DFT results

ωB97M-V/SMD//B3LYP-D4 with no outer waters gives the aqueous species Al(C<sub>2</sub>F<sub>3</sub>O<sub>2</sub>)(H<sub>2</sub>O)<sub>5</sub>²⁺ (octahedral, singlet, ligand bound by 1 carboxyl O; ligand, in any protonation state: trifluoroacetate) a Wiberg bond order from Al to the ligand's carboxyl O of 0.42, a lowest Wiberg bond order from Al to water of 0.36 and a highest Wiberg bond order from Al to water of 0.39.
ωB97M-V/SMD//B3LYP-D4 with no outer waters gives the aqueous species Al(C<sub>2</sub>H<sub>3</sub>O<sub>2</sub>)(OH)(H<sub>2</sub>O)<sub>4</sub>⁺ (octahedral, singlet, ligand bound by 1 carboxyl O; ligand, in any protonation state: acetate) a Wiberg bond order from Al to the ligand's carboxyl O of 0.43, a Wiberg bond order from Al to hydroxide of 0.59, a lowest Wiberg bond order from Al to water of 0.33 and a highest Wiberg bond order from Al to water of 0.35.
ωB97M-V/SMD//B3LYP-D4 with no outer waters gives aqueous [Al(C3H7NO2)(OH)(H2O)4]²⁺ (octahedral, singlet, ligand bound by 1 carboxyl O, protonated at amine N; ligand, in any protonation state: L-alaninate) a Wiberg bond order from Al to the ligand's carboxyl O of 0.40, a Wiberg bond order from Al to hydroxide of 0.59, a lowest Wiberg bond order from Al to water of 0.33 and a highest Wiberg bond order from Al to water of 0.35.